Task: estimate the PET-OMat-S (machine-learned potential) result for a (100)-oriented PtRh2V surface (Ama2) (6.5 Å slab).
Answer: γ_surf 2.0 J m⁻²

Q: What does PET-OMat-S (machine-learned potential) give for Ga2In5As7 (R3m)?
A: The stiffness matrix element C44 is 24.32 GPa, the Poisson's ratio (Hill) is 0.274 and the empirically predicted hardness H_V is 4.115 GPa.

Q: What does mBEEF give for a thin film exposing the (10-10) face of AlYMg (roughly 9 Å in thickness, outermost Y sites occupied by La)?
A: The work function Φ is 3.2 eV.

Task: estimate the MACE-MPA-0 (machine-learned potential) result for a (101)-oriented Sc4La2Ge3O2 surface (I4/mmm) (8.4 Å slab).
Answer: γ_surf 1.1 J m⁻²

Task: estimate the DFT (LDA) result for a neutral Ta vacancy in ScTaAl4 (F-43m) (24-atom cell) (remark: doubtful).
Answer: density of states within about 0.4 eV of the Fermi energy 0.310 states/eV per atom

Q: What does r²SCAN+SOC give for Sb substituting for Ge (10-fold site) in HfTi3Ge2Si6 (C2) (1 in 6)?
A: The density of states within about 0.4 eV of the Fermi energy is 0.315 states/eV per atom.

Q: What does DFT-PBEsol give for Al3CoTi4 (Cm)?
A: The density of states within about 0.4 eV of the Fermi energy is 0.957 states/eV per atom.

Task: estimate the r²SCAN+rVV10+SOC result for Ge4SSe2Te (Pm).
Answer: mean atomic volume 24 Å³/atom

Task: estimate the DFT-HSE06 result for the (11-20) surface of CsInBiH (P3m1) (7.1 Å film).
Answer: calculated band gap E_g 1.5 eV

Task: estimate the mBEEF result for ordered Hg0.5Zn0.5Te (Pmn2_1) (remark: doubtful: it includes the strain energy of another functional's geometry).
Answer: enthalpy of formation -0.4 eV per atom

Task: estimate the PBEsol+D3 result for Hg5CdO6 (P-1) (remark: doubtful).
Answer: harmonic mean of the directional hole effective masses 1.188 m0

Task: estimate the DFT-HSE06 result for neutral interstitial La (La_i) in SnLa6O12 (R-3) (38-atom supercell, elemental reference states) (remark: doubtful: it includes the strain energy of another functional's geometry).
Answer: energy of formation -10.2 eV

Q: What does rVV10 give for a two-dimensional structure of AlB2N3 (P6_3/mcm) (3-layer-thick film)?
A: The cleavage energy is 0.4 J m⁻².

Task: estimate the r²SCAN+SOC result for a (110)-oriented ZnCa4Ba surface (P4/mmm) (8.1 Å slab) (remark: doubtful).
Answer: density of states within about 0.2 eV of the Fermi energy 1.158 states/eV per atom

Task: estimate the DFT-PBEsol result for a (11-20)-oriented InYSe3 surface (R3c) (10.6 Å slab).
Answer: γ_surf 0.5 J m⁻²

Q: What does DFT-r2SCAN give for a (110)-oriented MnP-type SnPd surface (8.3 Å slab)?
A: The average nearest-neighbor distance is 2.631 Å, the slab thickness d between the centres of the outermost atoms is 7.540 Å and the minimum interatomic distance is 2.591 Å.

Q: What does MACE-MPA-0 (machine-learned potential) give for the (100) surface of Ti4MoC4 (I4/m) (13.5 Å film)?
A: The γ_surf is 2.6 J m⁻².

Q: What does WC give for N replacing S (NS) (site 1 of 2) in Zn3S2Se (P3m1) (25% N substitution) (remark: doubtful: the moment doesn't fit the electron count, so bands are partly filled on this k-mesh)?
A: The net spin magnetisation per cell is 0.654 Bohr magnetons and the maximum local spin moment is 0.220 Bohr magnetons.

Q: What does PET-OMat-S (machine-learned potential) give for Ni2PdCo3 (P4/mmm)?
A: The enthalpy of formation is 0.1 eV per atom.

Q: What does DFT (LDA) give for the (110) surface of CsPdBr3 (C2/c) (6.3 Å film)?
A: The ionization energy is 5.0 eV.

Task: estimate the DFT-HSE06 result for a (100)-oriented PbLiCsSe2 surface (C2/m) (7.6 Å slab).
Answer: calculated band gap E_g 2.4 eV

Q: What does DFT-HSE06 give for a neutral N monovacancy (VN) (site 1 of 4) in GaScY6N8 (P2/m) (supercell of 32 atoms)?
A: The calculated largest E_g near the Fermi energy is 1.104 eV and the calculated E_LUMO − E_HOMO is 0.000 eV.

Q: What does DFT-HSE06 give for the (100) surface of La2GeS5 (Pbam) (11.6 Å film) (remark: doubtful: it includes the strain energy of another functional's geometry)?
A: The γ_surf is 0.4 J m⁻².

Task: estimate the DFT-r2SCAN result for Na replacing Ba (NaBa) (5-fold site) in Ba2OFAt (C2/m) (on 1 of 12 sublattice sites).
Answer: net spin magnetisation per cell 1 Bohr magnetons and maximum local spin moment 0.476 Bohr magnetons